| crystal | system | theory | remark | result |
|---|---|---|---|---|
| gaseous SBr2 | name: sulfur dibromide | PBE0-D3(BJ)//ωB97X-D3(BJ) | - | adiabatic ionization energy 9.00 eV |
| gaseous AlMe(iBu) | name: isobutyl(methyl)aluminium | r²SCAN-D4//ωB97X-D3(BJ) | - | adiabatic ionization energy 5.86 eV |
| gaseous AlCl2(CO) | name: carbonyldichloroaluminium | ωB97M-V//ωB97X-D3(BJ) | not checked against measurements | adiabatic ionization energy 6.99 eV |
| gaseous SeH(OEt) | name: ethoxohydridoselenium | ωB97M-V//ωB97X-D3(BJ) | not checked against measurements; the ion is at best metastable | adiabatic ionization energy 8.53 eV |
| gaseous MoCp(CO)3 | name: tricarbonyl(cyclopentadienyl)molybdenum | B2GP-PLYP-D3(BJ)//ωB97X-D3(BJ) | this method's mean absolute error is over its lab check's limit | adiabatic ionization energy 7.34 eV |
| gaseous [CuBr]2 | name: copper monobromide dimer | PBE0-D3(BJ)//ωB97X-D3(BJ) | not checked against measurements | adiabatic ionization energy 8.62 eV; electron affinity (vertical) 0.82 eV; AEA (anion rearranges) 1.59 eV; VDE (rearranged anion) 2.36 eV |
| gaseous LaI2 | name: lanthanum diiodide | r²SCAN-D4//ωB97X-D3(BJ) | not checked against measurements | adiabatic ionization energy 5.92 eV; adiabatic electron affinity 1.44 eV |
| gaseous NbH2 | name: niobium dihydride | PBE0-D3(BJ)//ωB97X-D3(BJ) | not checked against measurements | AIE (cation rearranges) 7.07 eV; electron affinity (vertical) 0.97 eV; adiabatic electron affinity 1.05 eV; vertical electron detachment energy of the anion 1.11 eV |
| gaseous Ta(NEtMe) | name: (ethylmethylamido)tantalum | CCSD(T)//ωB97X-D3(BJ) | not checked against measurements; a ground state's spin is unsure | AIE (cation rearranges) 6.54 eV |
| gaseous AlMe2(NiPr2) | name: (diisopropylamido)dimethylaluminium | r²SCAN-D4//ωB97X-D3(BJ) | not checked against measurements | adiabatic ionization energy 6.96 eV |
| gaseous CH3CCHC(CH2)CH3 | - | ωB97M-V//ωB97X-D3(BJ) | not checked against measurements | AIE (cation rearranges) 5.78 eV |
| gaseous SiH2I2 | name: diiodosilane | CCSD(T)//ωB97X-D3(BJ) | not checked against measurements | AIE (cation rearranges) 9.33 eV; adiabatic electron affinity 1.11 eV; vertical electron detachment energy of the anion 2.43 eV |
| gaseous CHF2CF2CH2 | - | ωB97M-V//ωB97X-D3(BJ) | not checked against measurements | AIE (cation rearranges) 7.84 eV |
| gaseous Ga(iPr)3 | name: triisopropylgallium | PBE0-D3(BJ)//ωB97X-D3(BJ) | not checked against measurements | adiabatic ionization energy 7.25 eV; adiabatic electron affinity 0.16 eV; vertical electron detachment energy of the anion 0.85 eV |
| gaseous Ga(C5Me5) | name: (pentamethylcyclopentadienyl)gallium | B2GP-PLYP-D3(BJ)//ωB97X-D3(BJ) | not checked against measurements; a structure keeps a stray imaginary mode | adiabatic ionization energy 7.17 eV |
| gaseous La(SMe)2 | name: bis(methanethiolato)lanthanum | ωB97M-V//ωB97X-D3(BJ) | not checked against measurements | adiabatic ionization energy 5.17 eV |
| gaseous CHF2CHF | name: 1,2,2-trifluoroethyl radical | r²SCAN-D4//ωB97X-D3(BJ) | - | adiabatic ionization energy 9.40 eV |
| gaseous CH3CHNCHNCH(CH3)2 | - | ωB97M-V//ωB97X-D3(BJ) | not checked against measurements | adiabatic ionization energy 8.39 eV |
| gaseous PMe(iPr) | name: isopropyl(methyl)phosphorus | ωB97M-V//ωB97X-D3(BJ) | not checked against measurements | adiabatic ionization energy 7.22 eV |
| gaseous YF | name: yttrium monofluoride | ωB97M-V//ωB97X-D3(BJ) | - | adiabatic ionization energy 6.66 eV |
| gaseous SiFClI | name: chlorofluoroiodosilyl radical | B2GP-PLYP-D3(BJ)//ωB97X-D3(BJ) | - | adiabatic ionization energy 7.78 eV |
| gaseous CF2ClCF2Cl | name: 1,2-dichlorotetrafluoroethane | CCSD(T)//ωB97X-D3(BJ) | not checked against measurements; DFT may falsely share the charge between the ion's pieces | adiabatic ionization energy (the cation is much stretched) 11.70 eV |
| gaseous CH2CHCH | - | ωB97M-V//ωB97X-D3(BJ) | not checked against measurements | AIE (cation rearranges) 7.16 eV |
| gaseous PtI3 | name: platinum triiodide | r²SCAN-D4//ωB97X-D3(BJ) | not checked against measurements; a ground state's spin is unsure | AIE (cation rearranges) 8.73 eV |